Calculated properties

Within r²SCAN+rVV10, the reaction O-H* + Ti(NMe2)4 → O-Ti(NMe2)3* + HNMe2 (first ligand exchange) on hydroxylated rutile SnO$_2$(110) with 4.7 terminal OH and 4.7 μ-OH per nm² (in-plane supercell area 1.29 nm²) (remark: not checked against measurements; sensitive to the slab's thickness) is found to have an E$_{rxn}$ (separated products vs. separated reactants) of -0.92 eV, a reaction energy ΔE, separated reactants → adsorbed products (before desorption) of -1.73 eV and an energy needed to release the adsorbed product into the gas phase of 0.81 eV.
Within r²SCAN-D4/SMD//B3LYP-D4, H$_3$PO$_4$-mediated Ge–O cleavage of Ge(OH)$_3$-OSiH$_3$ in water (cluster model for the oxide of SiGe) (4 additional explicit water molecules, 1 M etchant, associative mechanism) (remark: this method missed its lab check; the change with temperature is unreliable) is found to have a per-bond log10 TST rate (rate in s⁻¹) for 1 M etchant at T = 80 °C of 5.2 and a per-bond log10 TST rate (rate in s⁻¹) for 1 M etchant at T = 160 °C of 4.5.
a single Ga atom adsorbed on Ni(111) was studied in transition-state theory on r²SCAN+rVV10 with RPBE's prefactor (remark: this method missed its lab check on barriers; only a scale, as the barrier is under 3 kT), where its jump rate per path along the easiest diffusion direction at 25 °C equals 7.3e+10 s⁻¹, its jump rate per path along the easiest diffusion direction at 100 °C equals 1.3e+11 s⁻¹, its jump rate per path along the easiest diffusion direction at 250 °C equals 2.7e+11 s⁻¹ and its jump rate per path along the easiest diffusion direction at 400 °C equals 3.9e+11 s⁻¹.
Ni-for-Ru substitution at the CSL interface of RuAl(110) and 3C-SiC(111) (Si-terminated) (on the most loosely packed Ru site, 1.64 nm²/solute, 13:20 matched surface cells, rotated 16.1°, SiC strained by 0.8%/-1.3%) was studied in r²SCAN (remark: not checked against measurements; an idealized interface, with no sites tried inside the SiC), where its energy of the segregated solute minus that of the solute on a substitutional site in bulk RuAl equals 0.57 eV.
a shorted capacitor of polar (Pca21) ZrO2 (001) between Ti-ended TiN(111) electrodes (8 cation planes thick, rock-salt TiN strained to fit the film, abrupt single-domain model, polarization counted from cubic fluorite, with 1 O removed for each outermost cation at its top interface, polarized toward the top interface, at the interface that the polarization points toward) was studied in r²SCAN+rVV10 (remark: not checked against measurements; the film became distorted at an interface; the film reconstructed here), where its 2D density of Zr(film)···Ti(electrode) close contacts equals 27.5 per nm², its minimum Zr(film)–Ti(electrode) interatomic distance d$_{min}$ equals 2.89 Å and its average Zr–Ti contact length (Zr in the film, Ti in the electrode) equals 3.28 Å.
the reaction SiH$_3$CH$_3$* → CH$_3$* + SiH$_3$* on Si-terminated NbSi$_2$(10-12) whose surface already holds 3.9 N(CH$_3$)$_2$ per nm² (slab cell with a surface area of 1.53 nm²) was studied in harmonic transition-state theory on optB88-vdW//rev-vdW-DF2 (remark: the same calculation in rev-vdW-DF2 missed its lab check on clean surfaces' barriers; the surface itself rearranges; the layer rearranges into a higher form than its reference, and a lower one may exist), where its log10(k$_{rev}$/s⁻¹) at 300 °C, per site at unit coverages equals -7.3 and its log10 γ (reaction probability per gas-phase collision with the surface, no blocking by the layer, 300 °C) equals -21.9.
The reaction Si-O + CH3OH → Si-OCH3 + H-O of one molecule with one Si-O bond in phosphosilicate glass with one P to eight Si (modelled as Si32P4O74) (at one 1.61 Å bond picked as typical, with the attacked Si bonded to 4 O, and the leaving O to 2 Si at an angle of 162° to the bond) was studied in r²SCAN+rVV10 (remark: barely checked against measurements; the glass is a bond-switching model; probably about 0.2 eV too low, to judge by coupled cluster on molecules), where its TS energy (relative to the isolated molecule and bare glass) equals 1.53 eV and its activation energy relative to the molecule's lowest-energy state next to the bond equals 2.06 eV.
A Ga atom (neighbours O at 1.83, 1.84 and 1.85 Å; H at 1.62 Å; nearest metal Ga at 3.08 Å; 1.62 Å from the defect) at an O vacancy with one H 3.1 Å away (charge -1; as H on metal; the missing O was bonded to 2 Ga and 1 Zn; the metals nearest to the vacant site are In at 1.8 Å, Zn at 2.1 Å, Ga at 2.7 Å, In at 3.0 Å and Ga at 3.1 Å) in amorphous mixed oxide of indium, gallium and zinc in the atomic proportions 1:1:2 was studied in HSE06 ΔSCF on r²SCAN geometries (remark: not checked against measurements; a learned potential made the glass; it may ionize in a larger cell; metals trap two of the electrons, and in HSE06 such forms are almost never as stable as charge +1; without the cell's charged background, about 0.2 eV higher per unit of positive charge), where its Ga 2p core-level binding energy shift relative to the Ga average in the defect-free film equals -0.18 eV.
Within PBEsol ΔSCF on r²SCAN+rVV10 geometries, a surface Ti atom (bonded to 5 O, and to O of the adsorbate; 2.6 Å below the adsorbate-free surface's top heavy atom) beside reacted MoO2Cl2 (turned into Cl2FMoO2 (with F from the slab, on F and Ti)) on fluorinated anatase TiO2(101), with 5.2 terminal F and 5.2 bridging F per nm² (coverage 0.86 per nm²) (remark: its lab check passed, but had no case like this; other products may be lower; less sure for a transition metal in a compound) is found to have a Ti 2p3/2 chemical shift referenced to the substrate's own Ti 2p3/2 line of 0.11 eV.
Within rev-vdW-DF2, the band of the rock of NH2 bonded to Si (the lower in wavenumber of 2 such; one mode per cell) at the reacting site after the step N-H* + Hf(NMe2)4 → N-Hf(NMe2)3* + HNMe2 on β-Si3N4(10-10) with 4.5 NH2 and 4.5 NH per nm² (1.3 nm² cell) (remark: not checked against measurements; the product may have lower forms) is found to have an IR intensity per cell with the field normal to the surface of 1.8 km/mol.
Within r²SCAN, an interfacial N dangling bond backed by three Ga, with H added, in Si$_3$N$_4$ on the polar faces of GaN (1.0 Å deep in GaN, interface 2, N-face (000-1) GaN/Si$_3$N$_4$) (remark: one site in one model; the defect moves or rebonds away from this site; a lower structure may be missing; not checked against measurements) is found to have a H binding energy relative to the gas-phase atom (positive when bound, E$_F$ midway between the VBM and CBM of GaN) of 3.36 eV and an E$_{bind}$(H) (isolated-atom reference, exothermic positive, E$_F$ = E$_{CBM}$ of GaN) of 2.18 eV.
Within transition-state theory with Eckart tunneling on r²SCAN-D4//ωB97X-D3(BJ), MoO(NH$_2$)$_2$Cl$_2$ + NH$_3$ → MoO(NH$_2$)$_3$Cl + HCl (gas-phase protonolysis) (remark: the same calculation in ωB97M-V missed its lab check on rates; a lower saddle may exist) is found to have a log10 rate constant (cm3 molecule-1 s-1, 100 °C, high-P limit) of -19.7, a log10 rate constant (cm3 molecule-1 s-1, 200 °C, high-P limit) of -18.4, a log10 rate constant (cm3 molecule-1 s-1, 300 °C, high-P limit) of -17.6 and a log10 rate constant (cm3 molecule-1 s-1, 400 °C, high-P limit) of -17.0.
Within HSE06 on r²SCAN geometries, AlAs (space group F-43m) doped with 6.8×10²⁰ cm⁻³ Ge occupying 3.12% of the As sublattice (regularly spaced neutral dopants, constrained to the pristine r2SCAN cell, no SO coupling) (remark: not checked against measurements) is found to have a mean energy of the majority-spin Ge p level in the valence band (above the valence band edge) of -0.75 eV, a bottom of the majority-spin Ge p level in the valence band (above the valence band edge) of -0.75 eV, a top of the majority-spin Ge p level in the valence band (above the valence band edge) of -0.75 eV, a filling of the majority-spin Ge p level in the valence band of 100 % and a share on Ge of the majority-spin Ge p level in the valence band of 27 %.
An interstitial hydrogen atom paired with silicon at the aluminum position in theta-alumina (charge +1, spin 1/2, on the Al site with 4 O at a mean 1.77 Å, about C1 symmetry, nucleus: O with 1 H at 1.41 Å and 3 Al at 1.80 to 1.94 Å, 1.41 Å from the atom with the most spin) was studied in PBEsol on HSE06 geometries (remark: this charge is never the stable one; the sign means little, as η is near 1), where its ¹⁷O quadrupolar coupling constant C$_Q$ equals 0.95 MHz.
Within r²SCAN+rVV10, the reaction Si-O + NH3 → Si-NH2 + H-O of one molecule with one Si-O bond in non-crystalline Y$_2$Si$_2$O$_7$ (product state of a bond of 1.64 Å taken as typical, attacked Si having 4 O neighbours, leaving O having 2 Si and 1 Y neighbours at 101° and 121° from the bond) (remark: a learned potential made the glass; other bonds change too) is found to have a separation between the Si under attack and the departing O of 3.24 Å, a Si–N distance (attacked atom to the molecule's N) of 1.72 Å, an interatomic distance between the reacting molecule's N and the migrating H of 3.02 Å and an internuclear distance r from the migrating H to the leaving-group O of 1.07 Å.
Cadmium at the gallium position paired with calcium at the gallium position in GaN (gallium nitride) (minimum-energy configuration at every charge state) was studied in HSE (remark: the spin is unsure; not checked against measurements), where its relaxation volume in charge state 0 equals 19.8 Å3, its rate of change of formation energy with (001) in-plane biaxial tensile strain at charge 0 equals -454 meV/% and its ∂E$_{form}$/∂ε for [100] uniaxial loading with free lateral relaxation, tensile strain positive, charge 0 equals -154 meV/%.
Within r²SCAN, a Ga atom (bonded to 4 O; 2.37 Å from the defect) at interstitial H (charge -1; as a hydroxyl; nearest metals Ga at 2.4 Å, Ga at 2.5 Å, In at 3.1 Å, Ga at 3.3 Å and Ga at 3.3 Å) in amorphous mixed oxide of indium, gallium and zinc in the atomic proportions 1:2:1 (remark: not checked against measurements; a learned potential made the glass; metals trap two of the electrons, and in HSE06 such forms are almost never as stable as charge +1; includes a lasting rearrangement of the glass; without the cell's charged background, about 0.2 eV higher per unit of positive charge; with the core hole its sign may differ) is found to have a ΔE$_B$(Ga 1s, initial state) with respect to the pristine-film Ga average of 0.84 eV and a change in the atom's initial-state Ga 1s binding energy on introducing the defect of 0.29 eV.
Within r²SCAN+rVV10//rev-vdW-DF2, *CH$_3$CH$_2$OH → *CH$_3$CHOH + *H on PF$_3$*-precovered Mo(110), 3.6 PF$_3$* nm⁻² (slab cell with a surface area of 1.12 nm²) (remark: the same calculation in rev-vdW-DF2 missed its lab check on clean surfaces' barriers; any barrier to entering the layer is left out) is found to have an apparent activation barrier, referenced to the gas-phase reactant of -0.56 eV.
Within rev-vdW-DF2, the Al(C$_2$H$_5$)$_3$* → Al(C$_2$H$_5$)$_2$* + C$_2$H$_5$* step on a mixed Al/Ni-terminated NiAl(110) slab carrying 1.2 co-adsorbed acac per nm² (1.64 nm² cell, acac: acetylacetonate) is found to have a r(Al···C) of the scissile bond in the transition structure of 3.05 Å, a magnitude of the TS imaginary frequency with the slab atoms held fixed of 87 cm^-1, a net charge on the adsorbate at the saddle point (Bader partitioning) of 0.09 e and a zero-point vibrational energy correction to the forward reaction barrier of -0.01 eV.
Within rev-vdW-DF2, Si$_2$H$_6$* → SiH$_3$SiH$_2$* + H* on Ni/Si-terminated NiSi(111) with 0.6 iPr-dad per nm² (1.54 nm² cell, iPr-dad: 1,4-diisopropyl-1,4-diazabutadiene) (remark: this method missed its lab check on clean surfaces' barriers; an adsorbed state may be short-lived) is found to have an activation barrier relative to the adsorbed reactant of 0.05 eV.
the gas-phase reaction Ir(Me-amd)(CO) + CH$_3$CH$_2$I → Ir(Me-amd)(C$_2$H$_5$)I(CO) (Me-amd: N,N'-dimethylacetamidinate) was studied in ωB97X-D3(BJ), where its net charge on the Ir atom in reactant 1 by Hirshfeld partitioning equals 0.06 e, its second reactant's reacting C–I bond length equals 2.13 Å, its Mayer's bond order for the reacting carbon-iodine bond in the second-listed reactant equals 1.03 and its Hirshfeld stockholder charge on the C atom where the second reactant reacts equals -0.08 e.
Manganese at the indium position in bixbyite indium oxide (on In bonded to 6 O at 2.18 Å on average, magnetization 3 μB per cell at charge +1 and 4 μB per cell at charge 0, not the lowest-energy form at charge 0) was studied in HSE (remark: the host also self-traps holes; such energies were too low in their lab check), where its vertical emission energy for radiative hole capture at charge state 0 equals 0.69 eV.
gaseous InF2Br (name: bromodifluoroindium) was studied in binary-encounter-Bethe (BEB) theory on G0W0 levels//ωB97X-D3(BJ) (remark: not checked against measurements), where its electron-impact TICS at 12 eV equals 0.0351 Å², its electron-impact TICS at 15 eV equals 0.890 Å², its electron-impact TICS at 20 eV equals 2.94 Å², its electron-impact TICS at 30 eV equals 5.81 Å², its electron-impact TICS at 50 eV equals 8.69 Å² and its electron-impact TICS at 70 eV equals 9.63 Å².
Within HSE06 on r²SCAN+rVV10 geometries, wurtzite AlN with Mg on 12.5% of the cation sites and Ge on 12.5% of the cation sites (stress-free, one quasi-random Al36Mg6Ge6N48 cell, lowest unconstrained path found for polarization reversal in 48 formula units) (remark: not checked against measurements) is found to have a barrier height for polarization switching of 77.5 meV per formula unit.
Within r²SCAN ΔSCF on HSE06 geometries, an added N atom (bonded to 3 Al at 1.80 to 1.82 Å; 1.8 Å into the amorphous Al2O3 from the interface) at an O vacancy with added N (charge -1; 1.8 Å into the amorphous Al2O3 from the interface) in a stack of amorphous InGaZnO$_4$ with an amorphous Al$_2$O$_3$ overlayer (remark: atoms' shifts narrowly missed their lab check; one small model of the interface) is found to have a core-level N 1s binding energy (on a scale that puts the mean O 1s line of the amorphous Al2O3 at 531 eV, calibrated to one measured line of each element) of 395.42 eV.
Within r²SCAN on HSE06 geometries, C on O's site next to Sr on Hf's site in HfZrO4 (space group Pc) (polar orthorhombic phase, Hf and Zr in alternate (001) planes, charge +1, spin 1/2, on the O site with 2 Hf and 2 Zr at a mean 2.19 Å, about C1 symmetry, nucleus: Sr with 7 O at 2.26 to 3.08 Å, part of the defect, 3.13 Å from the atom with the most spin) (remark: this charge is never the stable one) is found to have a nuclear quadrupole coupling constant of ⁸⁷Sr of 105 MHz and a Voronoi spin population of the atom of -0.002 electrons.
Within r²SCAN+rVV10//rev-vdW-DF2, Zr(N(CH3)2)2 adsorbed on Al-terminated D023-ZrAl3(110) (remark: the same calculation in rev-vdW-DF2 missed its lab check) is found to have an E$_{form}$ using solid Zr and CH$_4$, NH$_3$ and H$_2$ gases as references of 1.34 eV.
The ligand transfer F* + AlCl(CH3)2 → CH3* + AlFCl(CH3), which hands CH3 to a top Ga atom (originally bonded to 5 F) on GaF$_3$(01-12) surface at its five-coordinated site (2.01 nm² slab cell) was studied in rev-vdW-DF2//r²SCAN+rVV10 (remark: r2SCAN+rVV10 missed its lab check on barriers; a more strongly bound state lies off this path), where its overall activation barrier including product desorption (maximum energy increase from any state to a subsequent one) equals 1.95 eV.
the elementary step CH$_3$CH$_2$CH$_3$* → CH$_3$CH$_2$CH$_2$* + H* at the Si/Ti-terminated (0001) surface of Ti$_5$Si$_3$ was studied in harmonic transition-state theory on rev-vdW-DF2 (remark: this method missed its lab check on barriers; the program warned about an electronic state), where its log10 of the forward rate constant in s⁻¹ at 200 °C equals 10.4, its log10 of the forward rate constant in s⁻¹ at 300 °C equals 10.7, its log10 of the forward rate constant in s⁻¹ at 400 °C equals 11.0, its log10(k$_{rev}$/s⁻¹) at 300 °C, per site at unit coverages equals -5.8 and its log10 of the reactive sticking probability at 300 °C equals -1.7.
Pt on Mo's site in 3R-MoS2 (space group R3m) was studied in r²SCAN+rVV10 (remark: the spin is unsure), where its number of unpaired spins in charge state +1 equals 1, its number of unpaired spins in charge state -1 equals 1, its number of unpaired spins in charge state -2 equals 0.0, its local magnetic moment on the Pt atom in charge state +1, within its PAW sphere equals 0.06 Bohr magnetons and its local magnetic moment on the Pt atom in charge state -1, within its PAW sphere equals 0.06 Bohr magnetons.
Brittle cleavage parallel to the (211) crystallographic plane of cubic FeAl (iron monoaluminide) (space group Pm-3m, No. 221) (Al- and Fe-terminated fracture surfaces, with the atoms of one atomic plane partitioned between them) was studied in RPBE on rescaled r²SCAN geometries (remark: not checked against measurements), where its relaxed cleavage energy (sum over both faces, 1×1 cell) equals 4.48 J/m2.
SiH$_3$F + H$_2$ → SiH$_4$ + HF (gas-phase protonolysis) was studied in CCSD(T)//ωB97X-D3(BJ) (remark: the same calculation in ωB97M-V missed its lab check on activation energies), where its activation enthalpy at 298 K relative to the separated reactants on the singlet surface equals 253.5 kJ mol⁻¹.